Computed values

formula	space group	method	result	measured
alpha-gallium(III) oxide	-	r²SCAN	thermal expansion contribution to the band gap temperature coefficient at room temperature -0.24 meV/K; ΔE_g from zero-point lattice expansion -88 meV; ΔE_g(300 K) from thermal expansion (incl. zero-point) -127 meV	-
wurtz-stannite Ag2CdGeS4	-	r²SCAN	fixed-lattice el-ph contribution to dE_g/dT at room temperature -0.20 meV/K; explicit (electron-phonon) part of the zero-point shift of E_g -82 meV; constant-volume vibrational band-gap renormalisation at room temperature -109 meV	-
cadmium diarsenide	I4122, no. 98	r²SCAN	fixed-lattice el-ph contribution to dE_g/dT at room temperature -0.35 meV/K; explicit (electron-phonon) part of the zero-point shift of E_g -28 meV; constant-volume vibrational band-gap renormalisation at room temperature -118 meV	-
calcite-type scandium borate	-	r²SCAN	bandgap temperature coefficient dE_g/dT at room temperature -0.70 meV/K; band gap ZPR -692 meV; total bandgap shift (zero-point + thermal) at room temperature -788 meV; change in band gap from 0 to 300 K -96 meV; average electronic dielectric constant 3.60	-
nowackiite (Cu6Zn3As4S12)	-	r²SCAN	thermal expansion contribution to the band gap temperature coefficient at room temperature -0.03 meV/K; ΔE_g from zero-point lattice expansion -7 meV; ΔE_g(300 K) from thermal expansion (incl. zero-point) -12 meV	-
delafossite copper gallium oxide	-	r²SCAN	thermal expansion contribution to the band gap temperature coefficient at room temperature -0.08 meV/K; ΔE_g from zero-point lattice expansion -42 meV; ΔE_g(300 K) from thermal expansion (incl. zero-point) -52 meV	-
Cu8GeS6	Pmn21	r²SCAN	fixed-lattice el-ph contribution to dE_g/dT at room temperature -0.20 meV/K; explicit (electron-phonon) part of the zero-point shift of E_g -68 meV; constant-volume vibrational band-gap renormalisation at room temperature -101 meV	-
Mg6SeS5	C2/m	r²SCAN	bandgap temperature coefficient dE_g/dT at room temperature -0.51 meV/K; band gap ZPR -208 meV; total bandgap shift (zero-point + thermal) at room temperature -292 meV; change in band gap from 0 to 300 K -84 meV; average electronic dielectric constant 5.00	-
SiN2	Pa-3, no. 205	r²SCAN	fixed-lattice el-ph contribution to dE_g/dT at room temperature -0.34 meV/K; explicit (electron-phonon) part of the zero-point shift of E_g -671 meV; constant-volume vibrational band-gap renormalisation at room temperature -702 meV	-
stannite copper zinc germanium sulfide	-	r²SCAN	bandgap temperature coefficient dE_g/dT at room temperature -0.28 meV/K; band gap ZPR -89 meV; total bandgap shift (zero-point + thermal) at room temperature -133 meV; change in band gap from 0 to 300 K -44 meV; average electronic dielectric constant 8.10	Cu2ZnGeS4 (phase not stated): electronic permittivity 6.3 (Sellmeier extrapolation to infinite wavelength, spectroscopic ellipsometry)
La3CuSiSe7	P63, no. 173	r²SCAN	fixed-lattice el-ph contribution to dE_g/dT at room temperature -0.42 meV/K; explicit (electron-phonon) part of the zero-point shift of E_g -92 meV; constant-volume vibrational band-gap renormalisation at room temperature -181 meV	-
GeSiO4	I-4	r²SCAN	fixed-lattice el-ph contribution to dE_g/dT at room temperature -1.39 meV/K; explicit (electron-phonon) part of the zero-point shift of E_g -826 meV; constant-volume vibrational band-gap renormalisation at room temperature -1092 meV	-
IrSbTe	P213, no. 198	r²SCAN	fixed-lattice el-ph contribution to dE_g/dT at room temperature -0.32 meV/K; explicit (electron-phonon) part of the zero-point shift of E_g -44 meV; constant-volume vibrational band-gap renormalisation at room temperature -111 meV	-
β-calcium tetraborate	-	r²SCAN	bandgap temperature coefficient dE_g/dT at room temperature -0.85 meV/K; band gap ZPR -919 meV; total bandgap shift (zero-point + thermal) at room temperature -1067 meV; change in band gap from 0 to 300 K -148 meV; average electronic dielectric constant 3.00	-
zincblende GeSi	F-43m, no. 216	r²SCAN	fixed-lattice el-ph contribution to dE_g/dT at room temperature -0.27 meV/K; explicit (electron-phonon) part of the zero-point shift of E_g -55 meV; constant-volume vibrational band-gap renormalisation at room temperature -105 meV	-
NaHg2O2I	P6222	r²SCAN	thermal expansion contribution to the band gap temperature coefficient at room temperature -0.05 meV/K; ΔE_g from zero-point lattice expansion -6 meV; ΔE_g(300 K) from thermal expansion (incl. zero-point) -17 meV	-
Cd4Te3Se	Pmm2	r²SCAN	thermal expansion contribution to the band gap temperature coefficient at room temperature 0.01 meV/K; ΔE_g from zero-point lattice expansion -6 meV; ΔE_g(300 K) from thermal expansion (incl. zero-point) 2 meV	-
perovskite YGaO3	Pnma	r²SCAN	fixed-lattice el-ph contribution to dE_g/dT at room temperature -0.74 meV/K; explicit (electron-phonon) part of the zero-point shift of E_g -489 meV; constant-volume vibrational band-gap renormalisation at room temperature -602 meV	-
cobalt antimony sulfide	Pbca, no. 61	r²SCAN	thermal expansion contribution to the band gap temperature coefficient at room temperature 0.02 meV/K; ΔE_g from zero-point lattice expansion 4 meV; ΔE_g(300 K) from thermal expansion (incl. zero-point) 8 meV	-
Al8SbAs7	F-43m, no. 216	r²SCAN	thermal expansion contribution to the band gap temperature coefficient at room temperature 0.01 meV/K; ΔE_g from zero-point lattice expansion 7 meV; ΔE_g(300 K) from thermal expansion (incl. zero-point) 8 meV	-
Y6WO12	R-3, no. 148	r²SCAN	thermal expansion contribution to the band gap temperature coefficient at room temperature 0.04 meV/K; ΔE_g from zero-point lattice expansion 13 meV; ΔE_g(300 K) from thermal expansion (incl. zero-point) 21 meV	-
SrAl2Se4	Cccm, no. 66	r²SCAN	fixed-lattice el-ph contribution to dE_g/dT at room temperature -0.64 meV/K; explicit (electron-phonon) part of the zero-point shift of E_g -138 meV; constant-volume vibrational band-gap renormalisation at room temperature -272 meV	-
Sc4C3	I-43d, no. 220	r²SCAN	fixed-lattice el-ph contribution to dE_g/dT at room temperature -0.03 meV/K; explicit (electron-phonon) part of the zero-point shift of E_g -48 meV; constant-volume vibrational band-gap renormalisation at room temperature -49 meV	-
orthorhombic lanthanum rhodate	-	r²SCAN	fixed-lattice el-ph contribution to dE_g/dT at room temperature -0.38 meV/K; explicit (electron-phonon) part of the zero-point shift of E_g -161 meV; constant-volume vibrational band-gap renormalisation at room temperature -230 meV	-